r2SCAN gives monoclinic Th2OsInPb (P21/m, no. 11) an unscreened Drude plasma frequency ħω_p of 3.62 eV, a lowest principal unscreened plasma frequency of 2.55 eV, a lowest plasmon energy of 13.14 eV, a plasmonic figure of merit −ε′/ε″ at 633 nm of 0.19, a solar absorptance αs (opaque) of 38 % and a T_vis of a 10 nm film of 23 %.